1. peroxo species hosting self-trapped holes (charge state +2) in amorphous In-Ga-Zn-O (cation composition 10:1:1), on atoms up to a few Å from a valence-band-edge O atom initially bound to In (2.04 Å), In (2.06 Å) and In (2.11 Å): HSE06 (relaxed in HSE06) (remark: a learned potential made the glass; not checked against measurements, and a related check on crystals missed; one site in one model) defect correlation energy U_eff -0.89 eV
2. Y_Hf–V_O pair at the 180° (100) DW in polar o-phase HfO₂ (Pca2_1), with the tetragonal pattern reversed and the polar layers in register, charge +1, defect at (0, 0, 0) and (-0.25, -0.25, 0.25) of the non-polar parent's cell, 3-fold O site, one defect per 51 Å² of wall, wall moving with oxygen crossing the cation plane: r2SCAN+rVV10 (remark: not checked against measurements; the wall slides freely from some places; uncorrected for its images' field, which can attract the wall) Ea for domain-wall motion past the defect (overall, easy direction) 1.277 eV, ΔE_barrier for the DW to pass the defect, overall, harder direction 1.346 eV